Calculated properties

1. SiO(SO3) [P21/c], gap: G0W0: the Bethe-Salpeter equation (on r2SCAN's bands) Bethe-Salpeter binding energy E_b of the first singlet exciton 3.131 eV, energy offset ΔE of the lowest optically bright exciton from the lowest singlet state 0.000 meV, offset above S_1 of the lowest singlet exciton that is not optically dark 0.000 meV, total oscillator strength density of the lowest-lying bright exciton 1.16 per nm³, polarization-maximized oscillator strength of the lowest bright excitonic transition 3.5 per nm³, singlet–triplet energy gap ΔE_ST 1199.5 meV
2. tetragonal Mo5Si3: anisotropic Eliashberg theory in PBEsol superconducting critical temperature T_c (anisotropic Migdal–Eliashberg) 1.8 K
3. MgCdSn2O6 [R3, rhombohedral]: DFT-HSE06 magnetic moment 0.00 μB per atom
4. BiMgCdAlTe2 [P63mc, hexagonal]: G0W0 from r2SCAN, with spin-orbit coupling where it matters, averaged at 300 K, over all directions direction-averaged hole mass from G0W0 0.14 mₑ